Computed values

r2SCAN+rVV10 with HSE06 band edges predicts that the point defect N(S) in GeS in P21/m, monoclinic (in the growth that favours it most) (remark: The perfect crystal gains by a distortion that a defect or a carrier set off in another calculation, so it is probably unstable at 0 K, and these numbers are for the undistorted form) has a defect formation energy at the valence band maximum (q = 0) of 1.71 eV and a defect formation energy at the valence band maximum (q = -1) of 1.72 eV.
hybrid DFT (HSE06) gives the point defect F(S) in Sc3InS6 in R3, rhombohedral (site 9b at 0.0 0.69 0.6) a charge-state transition level (1+/0) referenced to the VBM of 2.38 eV and a charge-state transition level (1+/0) under the CBM of 0.03 eV.
r2SCAN with HSE06 band edges gives the point defect N(O) in YAB (YAl3(BO3)4) in R32, rhombohedral (site 9e at 0.41 0 0.5, in the growth that favours it most) (remark: further charges may be stable) an E_form (EF at midgap) of 2.04 eV.
hybrid DFT (HSE06) gives the (100) surface plane of perovskite CrPuO3 (terminated by 2 O, with Pu beneath, from the bulk band edges) an ionization potential of 4.93 eV.
r2SCAN with HSE06 band edges predicts that the point defect Hg(Cd) in Hg2CdZnS4 in I-42m, tetragonal (in the growth that favours it most) has an E_form (EF at midgap) of 0.06 eV.
r2SCAN with HSE06 band edges predicts that the point defect Li(Ca) in CaGe(BO3)2 in R-3, rhombohedral (remark: further charges may be stable) has a spectral width of the emission at room temperature (e⁻ capture, initial q = 0) of 0.88 eV.
r2SCAN with HSE06 band edges predicts that the point defect V(N) in ordered Sc0.125Ga0.875N in Cm, monoclinic (site 2a at 0.76 0 0.65) (remark: further charges may be stable) has a charge-state transition level (3+/2+) referenced to the VBM of 0.42 eV, a charge-state transition level (3+/2+) under the CBM of 2.96 eV, a charge-state transition level (2+/1+) referenced to the VBM of 0.70 eV, a charge-state transition level (2+/1+) under the CBM of 2.68 eV, a charge-state transition level (1+/0) referenced to the VBM of 2.82 eV and a charge-state transition level (1+/0) under the CBM of 0.57 eV.
hybrid DFT (HSE06) predicts that the (0001) surface of 2H-MoSe2 in P63/mmc (ending in Se over Mo, from the bulk band edges) has an ionization potential of 5.38 eV.